Within rev-vdW-DF2, the MoOBr* → MoBr* + O* elementary reaction on Si-terminated Mo<sub>3</sub>Si ((110) facet) with an O precoverage of 8.9 per nm² (supercell area of 1.35 nm²) (remark: the layer has a lower arrangement that the search missed; the layer rearranges into a higher form than its reference, and a lower one may exist) is found to have a transition-state Mo–O bond length for the bond being broken of 2.49 Å, a magnitude of the imaginary frequency at the transition state in the rigid-slab approximation of 164 cm^-1, a q<sub>ads</sub>(TS), net Bader charge of -1.15 e and a ZPE(TS) − ZPE(reactant state) of -0.03 eV.
the reaction MoOCl3* → MoCl3* + O* on Mo(110) precovered with 23.2 B per nm² (1.12 nm² cell) was studied in rev-vdW-DF2 (remark: the barrier may be too high, as the path starts above the reactants' lowest state), where its transition-state Mo–O bond length for the bond being broken equals 3.08 Å, its magnitude of the imaginary frequency at the transition state in the rigid-slab approximation equals 30 cm^-1, its q<sub>ads</sub>(TS), net Bader charge equals -1.22 e and its ZPE(TS) − ZPE(reactant state) equals -0.03 eV.